First-principles data

When the In0.1875Al0.8125As0.625Sb0.375–AlAs0.3125Sb0.6875 heterointerface, pseudomorphic on AlAs0.375Sb0.625(001) is calculated with HSE06 with spin–orbit coupling, the electron barrier from the first layer into the second is 0.053 eV, the hole barrier from the first layer into the second is -0.124 eV, the calculated first layer's gap is 1.546 eV and the calculated second layer's gap is 1.475 eV.
When In0.4375Ga0.5625As/In0.875Al0.125As0.6875P0.3125 on InP(110) is calculated with HSE06 with spin–orbit coupling, the electron barrier from the first layer into the second is 0.211 eV, the hole barrier from the first layer into the second is 0.099 eV, the calculated first layer's gap is 0.601 eV and the calculated second layer's gap is 0.912 eV.
When the In0.6875Ga0.3125P–Al0.9375Ga0.0625As heterointerface, pseudomorphic on Al0.9375Ga0.0625As(110) is calculated with HSE06 with spin–orbit coupling, the electron barrier from the first layer into the second is 0.142 eV, the hole barrier from the first layer into the second is 0.159 eV, the calculated first layer's gap is 1.689 eV and the calculated second layer's gap is 1.989 eV.
We ran HSE06 with spin–orbit coupling on InAs/GaP0.0625Sb0.9375 on InAs(110) and found that its electron barrier from the first layer into the second is 0.840 eV, its hole barrier from the first layer into the second is -0.578 eV, its calculated first layer's gap is 0.300 eV and its calculated second layer's gap is 0.563 eV.
We ran HSE06 with spin–orbit coupling on In0.1875Al0.8125As/In0.3125Ga0.6875As0.5625P0.4375 on GaAs(001) and found that its electron barrier from the first layer into the second is -0.186 eV, its hole barrier from the first layer into the second is -0.277 eV, its calculated first layer's gap is 1.848 eV and its calculated second layer's gap is 1.385 eV.
We ran a dielectric-dependent hybrid with spin–orbit coupling on the β-AlGaO3–β-Al0.25In0.25Ga1.5O3 heterointerface, pseudomorphic on β-Al0.5Ga1.5O3(010) and found that its electron barrier from the first layer into the second is -1.173 eV, its calculated first layer's gap is 6.261 eV and its calculated second layer's gap is 5.059 eV.
When the AlSb–GaSb heterointerface, pseudomorphic on In0.1875Ga0.8125Sb(001) is calculated with HSE06 with spin–orbit coupling, the electron barrier from the first layer into the second is -0.576 eV, the hole barrier from the first layer into the second is -0.511 eV, the calculated first layer's gap is 1.504 eV and the calculated second layer's gap is 0.417 eV. Experiment gives the interface of GaSb with AlSb a conduction band offset of 0.5 eV (AlSb's edge is the higher, superlattice) and a valence band offset of 0.4 eV (GaSb's edge is the higher, 300 K).
We ran HSE06 with spin–orbit coupling on AlAs/Al0.375Ga0.625As on GaAs(001) and found that its electron barrier from the first layer into the second is 0.210 eV, its hole barrier from the first layer into the second is -0.369 eV, its calculated first layer's gap is 1.971 eV and its calculated second layer's gap is 1.812 eV.